Computed values

Task: estimate the DFT (r2SCAN) result for a substitutional tantalum impurity at the zirconium site in cubic ZrRu3C (#221) (1 in every 8 substituted).
Answer: substitution energy 1.0 eV

Q: What does hybrid DFT (HSE06) give for a (100) film of YRu2GeSi (about 8 Å thick, with Co for the outermost Ru)?
A: The largest spin moment on one atom is 1.931 μB.

Q: What does HISS give for a substitutional tungsten impurity at the molybdenum site in monoclinic ZrMo2B4 (#12) (1 in every 10 substituted)?
A: The density of states within about 0.4 eV of the Fermi level is 0.249 states/eV per atom.

Task: estimate the GW (G₀W₀@r2SCAN) result for a substitutional tin impurity at the lead site (site 2 of 6) in orthorhombic Pb6SSe3Te2 (#25) (1 in every 12 substituted).
Answer: calculated widest gap near the Fermi level 0.594 eV and calculated gap between filled and empty levels 0.594 eV

Task: estimate the MACE-MPA-0 (machine-learned potential) result for monoclinic Mg6Cd2Zn4Te9S3 (#6).
Answer: volume 31 Å³/atom

Task: estimate the DFT-PBEsol result for Na substituting for Sr in SrCa2Zn2 (C2/m) (1 in 5).
Answer: density of states within about 0.4 eV of the Fermi level 0.848 states/eV per atom

Task: estimate the DFT (r2SCAN) result for a neutral yttrium monovacancy (next to 12 Ni and 4 Y) in rhombohedral Y3HfNi8 (#160) (periodic cell with 36 atoms).
Answer: density of states within about 0.4 eV of the Fermi level 0.751 states/eV per atom

Task: estimate the DFT-PBEsol result for monoclinic Cd6ZnSe3Te4 (#8).
Answer: bulk modulus 47 GPa